Computed values

At the PBEsol ΔSCF on r²SCAN geometries level, the C(N)-B(N) complex in h-boron nitride (at the measured lattice, charge +1, atom: C with 4 B at 1.47 to 1.71 Å, part of the defect) (remark: such values missed their lab check) shows a C 1s BE shift referenced to the carbon-on-nitrogen defect with charge -1 of 5.53 eV.
At the RPBE//rev-vdW-DF2 level, Mo((CH3)3CN)2(N(CH3)2)2* → Mo((CH3)3CN)2(N(CH3)2)* + N(CH3)2* on Mo(321) at an Al precoverage of 5.4 nm⁻² (supercell area of 1.67 nm²) (remark: the reactant is unbound in this method, so this means little; the top lies below the separated reactants or products) shows a forward activation barrier from the adsorbed reactant of -0.02 eV.
According to ωB97X-D3(BJ), the gas-phase ligand exchange MnCp2 + AlH3 → MnHCp + AlH2Cp (remark: a ground state's spin is unsure) has a r(Mn–C) of the reacting bond in the first reactant of 2.39 angstrom, a Mayer bond order of the first reactant's reacting manganese–carbon bond of 1.41 and a Mn partial charge in the first reactant (Hirshfeld scheme) of 0.37 e.
At the r²SCAN+rVV10 level, a single Zn adatom on Cu(100) shows a nearest-neighbor Cu distance at the lowest-energy site of 2.45 angstrom, a zad − z_top(clean) at the lowest-energy site of 1.69 angstrom, a Bader charge in the most favourable adsorption site of 0.13 e and an absolute value of the Hirshfeld-projected spin moment on the adatom, most stable site of 0.00 Bohr magnetons.
At the optB88-vdW//rev-vdW-DF2 level, NiHCl adspecies on the Al termination of Ni2Al3(10-11) (remark: the same calculation in rev-vdW-DF2 missed its lab check) shows an energy of formation from Ni(s) and HCl(g) of -2.78 eV.
At the r²SCAN ΔSCF on r²SCAN+rVV10 geometries level, an N atom (in C2H6N; bonded to 2 C, and to Ge of the surface) of the adsorbed product of the step Ti(NMe2)4 → Ti(NMe2)3* + NMe2* on clean (100) surface of germanium with p(2×2) ordering of buckled dimers (coverage 0.78 × 10¹⁴ cm⁻²) (remark: not checked against measurements; the product may have lower forms) shows a ΔBE(N 1s) vs. N bonded to 2 C and Ti in Ti(NMe2)4(g) of -0.26 eV, an initial-state part of the N 1s shift (relative to N bonded to 2 C and Ti in gaseous Ti(NMe2)4) of 1.31 eV and a final-state (screening) part of the N 1s shift (relative to N bonded to 2 C and Ti in gaseous Ti(NMe2)4) of -1.57 eV.
According to rev-vdW-DF2, an ordered monolayer of the phosphonic acid C6H7O3P (R-PO(OH)2 → RPO3H* + H*, R = phenyl, H* on a surface anion) on bare rutile GeO2(110) (3.74 molecules/nm², 2 per cell) (remark: sensitive to the slab's thickness; a proton has passed between the heads, so the equation gives their average form) has an average number of bonds formed with the substrate of 1.5 per molecule and a mean O_ads–Ge_surf bond length of 1.95 angstrom.
According to r²SCAN with a full core hole, an O atom (neighbours Ga at 1.87 Å (which has 4 O), Ga at 1.88 Å (5 O), Ga at 1.91 Å (5 O)) in amorphous In-Ga mixed oxide with a molar In-to-Ga ratio of 1:5 (defect-free quenched configuration #7, spectral broadening 1 eV, measured ZnO peak used as the energy calibration standard) (remark: such values missed their lab check; a learned potential made the glass) has a rising-edge energy at 0.25 Mb in the O K-edge absorption spectrum of 532.81 eV, a spectral centroid Ec of the oxygen K-edge absorption in the range 528 to 548 eV of 538.98 eV, an O K-edge XANES peak energy (peak 1 of 3) of 534.7 eV, an absorption peak position E_peak at the O K edge (peak 2 of 3) of 541.4 eV and a hν at O K-edge XAS peak 3 of 3 of 544.7 eV.
According to r2SCAN, the H(i)-Ag(Zn) complex in sphalerite (zinc sulphide) (energetically preferred configuration in each charge state) (remark: the pair may not be bound; not checked against measurements) has a transition level (0/2-) above Ev of 2.50 eV, a pressure coefficient of the (0/-2) charge transition level with respect to the valence band edge of -9 meV/GPa and a d(EC − ET)/dp, 0/-2 level of 68 meV/GPa.
According to ωB97X-D3(BJ), the product adduct in the gas-phase ligand-exchange reaction of WH2Cl4 with AlH3 to give WH3Cl3 and AlH2Cl (multiplicity: singlet) has a bond order (Mayer) of the additional Cl···Al bonding interaction between the reactants of 0.83 and a Hirshfeld charge of the first reactant fragment of -0.15 e.
According to harmonic transition-state theory on rev-vdW-DF2, CH2CCHC(ads) → CHCCHC(ads) + H(ads) on RuAl(110) with mixed Al/Ru termination (remark: this method missed its lab check on barriers) has a 200 °C forward rate constant, log10(k/s⁻¹) of 10.0, a 300 °C forward rate constant, log10(k/s⁻¹) of 10.5, a 400 °C forward rate constant, log10(k/s⁻¹) of 10.9 and a log10 kb (s⁻¹ per site, unit coverages) at 300 °C of 6.5.
According to HSE06 on r²SCAN geometries, a Ga atom (neighbours O at 1.81, 1.83, 1.88 and 1.98 Å; nearest metal In at 2.99 Å; 2.44 Å from the defect) at interstitial H (charge +1; as a hydroxyl; nearest metals Ga at 2.4 Å, Zn at 2.6 Å, Zn at 2.7 Å, In at 2.7 Å and Ga at 3.0 Å) in amorphous In-Ga-Zn-O (In:Ga:Zn = 2:1:3) (remark: such values missed their lab check; a learned potential made the glass) has a C_Q (e²qQ/h) of ⁷¹Ga of 27.3 MHz and an EFG asymmetry parameter η of 0.51.
According to ωB97M-V/SMD//B3LYP-D4, the wet-etch step hydrolysing the Ge-H bond of GeH(SiH3)2-H (SiGe cluster model) with acid H3O⁺ in water (extra explicit H2O: 3, etchant: 1 mol/L, pathway: direct, no adduct) (remark: this method missed its lab check; ωB97M-V's barriers for Ge and SiGe are far above those from measured etch rates) has a ΔG‡(25 °C, largest rise from reactants or any earlier minimum) of 148.3 kJ mol⁻¹, a log10 of the per-bond transition state theory rate in s⁻¹ at 25 °C in 1 M etchant of -13.2 and a log_10 of the second-order transition-state theory rate constant per bond in M⁻¹ s⁻¹ (25 °C, dilute limit) of -13.2.
At the r²SCAN ΔSCF on HSE06 geometries level, an O atom (bonded to 1 Al at 1.81 Å, 1 Ga at 1.82 Å and 1 In at 2.24 Å; 1.9 Å from the defect's centre; 0.6 Å into the amorphous InGa3Zn2O8 from the interface) at an O vacancy (charge +2; 0.2 Å into the amorphous InGa3Zn2O8 from the interface) in a stack of non-crystalline Al2O3 layer over a non-crystalline InGa3Zn2O8 underlayer (remark: atoms' shifts narrowly missed their lab check; one small model of the interface; includes a wider rearrangement of the stack) shows a ΔEB(O 1s) referenced to the average line position inside the a-InGa3Zn2O8 layer without the defect of 0.60 eV.
According to HSE06, the Sc(Hf)-Al(Hf) complex in ordered Hf0.5Zr0.5O2 [Pc] (polar orthorhombic phase, Hf and Zr in alternate (001) planes, charge -1, spin 1/2, about C1 symmetry, nucleus: Hf with 7 O at 2.03 to 2.31 Å, 4.81 Å from the atom with the most spin) (remark: this charge is never the stable one; the isotropic part lacks core polarization) has a ¹⁷⁷Hf principal hyperfine coupling constant (smallest in magnitude) of 2.13 MHz, a hafnium-177 hyperfine interaction tensor eigenvalue with the middle absolute value of 2.14 MHz and a largest-magnitude principal value of the ¹⁷⁷Hf hyperfine tensor of 3.53 MHz.
At the RPBE-D3//r²SCAN+rVV10 level, acetylacetone (enol) adsorbed on bare amorphous HfO2 (coverage 0.84 per nm², intact) (remark: not checked against measurements; one small patch, and a learned potential made the glass; at best metastable, as a reacted form is lower in r2SCAN+rVV10) shows an energy of adsorption, negative when adsorption is favorable of -1.62 eV.
At the HISS level, N on O's site with added H near the interface of amorphous SiO2 on amorphous InGaZnO4 (model 2) (3.5 Å into the amorphous InGaZnO4 from interface 2) (remark: one site in one model; a metastable level in HSE06; the glass itself may hold the carrier; the passivant doesn't stay bonded at the defect; includes a wider rearrangement of the stack; the same calculation in HSE06 missed its lab check) shows a Fermi level above the amorphous InGaZnO4 VBM at which charge states +2 and +1 have equal formation energy of 0.66 eV.
According to DLPNO-CCSD(T)/CBS//B3LYP-D4 plus ωB97M-V/SMD solvation, the cleavage of the Si–Cl bond in Si(SiH3)3–Cl (a cluster model of halogen-etched silicon) by HF in aqueous solution (1 extra explicit H2O, 1 M etchant, associative mechanism) (remark: this method missed its lab check; in ωB97M-V/SMD it lies below a neighboring minimum, so is no barrier from that side) has a Gibbs free energy of the first transition state (Si-F bond formation and H transfer) relative to the separated reactants at 25 °C of 57.4 kJ mol⁻¹.
According to r²SCAN+rVV10, the etch step (*O)3Si(OH) + HF(g) + NH3(g) → (*O)2SiF(OH) + *OH + NH3(g) (HF breaking the Si-O back bond, with NH3 as the proton's relay) on α-quartz SiO2(10-10) surface with 7.6 vicinal Si-OH groups per nm² (cell area 1.31 nm²) (remark: this method missed its lab check on barriers; a better way to the gas may need less; a higher saddle may lie on the way; a proton is already shared or passed in the adsorbed state) has an overall energy barrier (largest increase from any state to a subsequent one, including desorption) of 2.12 eV.
At the r²SCAN on r²SCAN+rVV10 geometries level, a surface O atom (bonded to Ga, and to Ta of the adsorbate; level with the adsorbate-free surface's top heavy atom) beside reacted TaCl5 (split into Cl4Ta (on Ga and O) and Cl (on Ga)) on clean β-Ga2O3(010) surface (coverage 0.73 × 10¹⁴ cm⁻²) (remark: the surface is metastable, as it has a lower form; other products may be lower) shows a ground-state q_Bader(O) of -1.16 e and a Bader atomic charge q(O) in the core-hole final state, hole charge counted of -0.74 e.
According to r²SCAN+rVV10//rev-vdW-DF2, the reaction Ti(N(CH3)2)3(Cp)* → Ti(CH3NCH2)(N(CH3)2)2(Cp)* + H* on Si-terminated C54-TiSi2(111) precovered with 8.8 Cl per nm² (supercell area of 1.82 nm²) (remark: the same calculation in rev-vdW-DF2 missed its lab check on clean surfaces' barriers; the surface itself rearranges; the layer rearranges into a lower form than its reference; an adsorbed state may be short-lived; counts from the reactant's rearranged layer; may include a further rebuilding of the surface; only an estimate, as no saddle converged) has a forward activation barrier from the adsorbed reactant of 0.26 eV.
At the DD-r²SCAN + one-dimensional multiphonon theory with HSE06 coupling level, the O(i)-H(i) complex in c-indium(III) oxide (N↑ − N↓ equivalent to 1 μB at q = +2 and 0 μB at q = +1, higher-lying local minimum at q = +2) (remark: the pair isn't bound at some charges; the host also self-traps holes; from an extrapolated curve; the repulsion is overstated; such values missed their lab check badly, and real capture can be far faster) shows a direct non-radiative multiphonon capture cross-section for holes at 300 K, defect initially in charge state +1 of 6.4e-22 cm².
According to RPBE//rev-vdW-DF2, the reaction Al(C2H5)3* → Al(C2H5)2* + C2H5* on Al-terminated θ-CuAl2(001) precovered with 6.2 I per nm² (1.46 nm² cell) (remark: the reactant is unbound in this method, so this means little) has a forward activation barrier from the adsorbed reactant of 1.90 eV.
According to TASK on r²SCAN+rVV10 geometries, P3̅m1 HfS2 with Ta at 6.2×10²⁰ cm⁻³ on 4.17% of Hf sites (bulk layered host, neutral dopants in periodic supercell geometry, lattice held at undoped r2SCAN+rVV10 values, site sym. -3m, w/o SOC) (remark: not checked against measurements; another form is close in energy, and other methods may prefer it) has a computed ε̄_d(maj) − EV of the in-gap Ta d level, majority spin of 1.45 eV, a computed lower band edge of the majority-channel Ta d gap level with respect to the VBM of 1.35 eV, a computed upper edge of the majority-spin Ta d in-gap level relative to the VBM of 1.48 eV, an occupation of the majority-spin Ta d level in the band gap of 100 % and a localization on Ta of the majority-spin Ta d level in the gap of 53 %.